At the MACE-MPA-0 (machine-learned potential) level, CoPI in Pca21 (remark: doubtful: it includes the strain energy of another functional's geometry) shows a formation energy per atom of -0.09 eV/atom.

At the PBE level, cubic BSb in F-43m, cubic shows a cell volume per atom of 18.4 Å³ per atom.

At the PBE level, monoclinic Cu2AlInW4O16 in C2, monoclinic shows a cell volume per atom of 11.5 Å³ per atom.

At the HSE06 level, a neutral Li interstitial in Hf3ZrO8 in I-42m (24-atom cell) shows a calculated widest DOS gap near the Fermi level E_F of 4.537 eV, a calculated energy gap between occupied and unoccupied states of 1.381 eV, a total spin moment per cell of 1 Bohr magnetons and a largest atomic spin magnetic moment of 0.702 Bohr magnetons.

At the PET-OMat-S (machine-learned potential) level, the (110) face of tetragonal Sc3Y2N5 in I4/mmm, tetragonal (slab thickness = 4.7 Å) shows a surface energy of 0.94 J m⁻².

At the PBE level, the (11-20) face of trigonal Ga3P2As in P3m1, trigonal (slab thickness = 5.8 Å) (remark: doubtful: it includes the strain energy of another functional's geometry) shows a surface energy of 0.68 J m⁻².

At the r2SCAN level, antimony at the zinc position (site 2 of 5) in rhombohedral ordered ZnS0.2Te0.8 in R3m, rhombohedral (substitution level 1/20) shows a calculated widest DOS gap near the Fermi level E_F of 0.533 eV and a calculated energy gap between occupied and unoccupied states of 0.487 eV.

At the PBE+D3 level, the (0001) face of alpha-quartz SiO2 in P3221, trigonal (slab thickness = 7.3 Å) shows an E_vac − E_VBM of 8.48 eV. Experimentally, SiO2 (amorphous) has an ionisation energy of 9.4 eV.

At the MACE-MPA-0 (machine-learned potential) level, a neutral S-on-Se antisite in a sheet of In2SeS (36-atom cell, from the pure elements) shows a formation enthalpy of -0.07 eV.

At the r2SCAN level, monoclinic Sn2Ge5C in Pm, monoclinic (remark: doubtful: it includes the strain energy of another functional's geometry) shows a formation energy per atom of 0.55 eV/atom.

According to LDA, a neutral vacant tantalum site in monoclinic ScTaO4 in Pc, monoclinic (supercell of 24 atoms) has a total spin moment per cell of 3 Bohr magnetons and a largest atomic spin magnetic moment of 0.884 Bohr magnetons.

At the PBE0@PBE level, a neutral vacant sulfur site (site 4 of 4) in orthorhombic ordered W0.25Mo0.75S2 in Pmm2, orthorhombic (supercell of 24 atoms) shows a calculated widest DOS gap near the Fermi level E_F of 1.480 eV and a calculated energy gap between occupied and unoccupied states of 1.480 eV.

At the PBEsol level, the (001) face of cubic ScN (slab thickness = 13.5 Å) (remark: doubtful: it includes the strain energy of another functional's geometry) shows a surface energy of 1.40 J m⁻².

At the PBE level, a nanosheet of BN shows a lattice parameter a of 2.512 Å, an avg. NN distance r_NN of 1.451 Å, a thickness d from the bottommost to the topmost atom of 0.000 Å and an average distance d_avg from B to the 3 nearest atoms of 1.451 Å.

At the PBE level, cubic Zr4CN3 in Pm-3m, cubic shows an electronic density of states near the Fermi level (within about 0.4 eV) of 0.294 states/eV per atom and a ΔH_mix relative to ZrN (Fm-3m) and ZrC (Fm-3m) of -35.42 meV atom⁻¹.

According to PBEsol, the (001) face of FeSi-type RuSi in P213, cubic (slab thickness = 7.0 Å) has a surface energy of 2.44 J m⁻².

At the revPBE level, a neutral vacant gallium site (site 2 of 2) in monoclinic ScGa2AlO6 in Cm, monoclinic (supercell of 30 atoms) shows a total spin moment per cell of 3 Bohr magnetons and a largest atomic spin magnetic moment of 0.647 Bohr magnetons.

According to PBEsol, the (10-10) face of hexagonal LuS in P63/mmc, hexagonal (slab thickness = 18.8 Å) has an avg. NN distance r_NN of 2.664 Å, a separation of the film's two opposite outermost atomic planes of 17.61 Å and a separation of the closest pair of atoms of 2.624 Å.

At the PBE level, a neutral Li interstitial in SnGe3 in P-4m2 (32-atom cell, Sn-rich) shows a formation enthalpy of -0.19 eV.

At the PBE level, Pb substituting for Al in TaAlB4 in Pmmm (1 in 4) shows an electronic density of states near the Fermi level (within about 0.4 eV) of 0.245 states/eV per atom.

According to PBEsol, the (100) face of orthorhombic MgCuO2 in Pmn21, orthorhombic (slab thickness = 6.6 Å) has an E_vac − E_VBM of 5.68 eV.

According to r2SCAN, trigonal K2RhF6 in P-3m1, trigonal has a magnetic moment of 0.11 μB/atom.

According to PBEsol, the (010) face of orthorhombic CoAuInBi in Pmn21, orthorhombic (slab thickness = 7.1 Å) has an electronic density of states near the Fermi level (within about 0.2 eV) of 0.875 states/eV per atom.

According to r2SCAN, the (001) surface of GaTa4Se8 in F-43m (15.5 Å film) has an electronic density of states near the Fermi level (within about 0.2 eV) of 0.355 states/eV per atom.

According to PBE, a nanosheet of 2H-WTe2 in P63/mmc, hexagonal (1-layer-thick film) has an electron affinity of 3.62 eV.

At the r2SCAN level, the (010) face of orthorhombic Ta2O5 in Pmmn, orthorhombic (slab thickness = 13.0 Å) shows an E_vac − E_VBM of 5.88 eV.

According to PET-MAD-S 1.6 (machine-learned potential), a neutral aluminum-on-silver antisite defect in orthorhombic AgAl3 in Cmmm, orthorhombic (supercell of 32 atoms, under silver-rich conditions) has a formation enthalpy of 0.00 eV.

At the SCAN level, In10AlGaN12 in I-42m shows a cell volume per atom of 14.7 Å³ per atom.

According to PBE, the (100) face of orthorhombic ordered TiSe0.5S0.5 in Imm2, orthorhombic (slab thickness = 10.0 Å) has a surface energy of 1.36 J m⁻².

At the PET-OMat-S+D3(BJ) (machine-learned potential) level, MgZnBr3Cl in P-1 shows an incompressibility of 23 GPa.

At the PBEsol level, the (110) surface of zinc-blende AlP in F-43m (15.5 Å film) shows a surface energy of 1.00 J m⁻².

According to r2SCAN+rVV10, the (10-10) surface of wurtzite InAs in P63mc (3.7 Å film) has an electron affinity of 3.59 eV. Experiment gives InAs (zincblende, F-43m) an electron affinity of 4.9 eV (298 K).